First-principles data

CsKSe (space group P4/nmm) by PET-OMat-S (machine-learned potential) -> atomic volume 41.4 Å³ per atom
Ag4Al3GaS8 (space group C2) by DFT (r2SCAN) -> formation energy -0.85 eV/atom
Ca2LaCu4Si4 (space group Immm) by DFT (r2SCAN) -> near-Fermi-level density of states (DOS, window half-width ≈ 0.4 eV) 0.413 states/eV per atom
Ag3TaSSe3 (space group R3m), Mg incorporated on the Ag sublattice, site fraction 1/12 by DFT (r2SCAN) -> total spin magnetic moment of the cell 1 Bohr magnetons, maximum local spin moment 0.259 Bohr magnetons
MgCu2Zn10 (space group P-1), neutral Zn-site vacancy (14-fold site), 26-atom cell, chemical potentials of the pure elements by hybrid DFT (HSE06) (remark: doubtful: it includes the strain energy of another functional's geometry) -> E_f 0.36 eV
hafnium digermanide (space group Cmcm), (100) face, 7.6 Å slab by DFT (r2SCAN) -> near-Fermi-level density of states (DOS, window half-width ≈ 0.2 eV) 0.640 states/eV per atom
Mo2HfTaC2N2 (space group C2/m) by DFT (PBEsol) -> atomic volume 10.6 Å³ per atom
HgZn3Se2Te2 (space group P3m1), In substituting for Zn (next to 4 Se), 1 in 12 by DFT (r2SCAN) (remark: doubtful: the moment doesn't fit the electron count, so bands are partly filled on this k-mesh) -> calculated electronic gap between occupied and empty levels 0.000 eV
Pt4AuCu (space group P4/mmm) by DFT (LDA) (remark: doubtful: it includes the strain energy of another functional's geometry) -> formation energy 0.03 eV/atom
Ti5Ge3N (space group P63/mcm), S incorporated on the N sublattice, site fraction 1/4 by r2SCAN+SOC -> substitution energy E_sub 1.06 eV
Hf3Ir2CuAl3 (space group P31m), Pt incorporated on the Ir sublattice, site fraction 1/6 by BEEF-vdW -> substitution energy E_sub -0.13 eV
Pd2Pt8Ag (space group C2/m) by EAM (force field) -> atomic volume 14.9 Å³ per atom